Calculated properties

Within r²SCAN, the (10-10) surface plane of α-Ti3AlC2 (terminated by half a plane of TiAl, with TiC beneath) is found to have a specific surface energy of 2.9 J/m2.